Computed values

We ran HSE06-D3(BJ)//r2SCAN+rVV10 with a CCSD(T) cluster correction on the etch step (*O)3Si(OH) + H2O(g) + NH3(g) → (*O)2Si(OH)2 + *OH + NH3(g) (H2O breaking the Si-O back bond, with NH3 as the proton's relay) on (101) surface of α-cristobalite SiO2 with a single-silanol density of 4.9 nm⁻² (1.63 nm² cell) (remark: r2SCAN+rVV10 missed its lab check on barriers; a better way to the gas may need less) and found that its overall energy barrier (largest increase from any state to a subsequent one, including desorption) is 1.48 eV.
We ran HSE06-D3(BJ)//r2SCAN+rVV10 with a CCSD(T) cluster correction on the reaction AsH3(g) + Cl* → AsH2* + HCl(g) (exchange with a surface group; the two bonds swap partners) at a surface Si atom on Cl:Si(001)-2×1 (2.36 nm² cell) (remark: not checked against measurements; includes a rearrangement after desorption) and found that its overall energy barrier including desorption (largest rise from any state to a subsequent one) is 1.30 eV.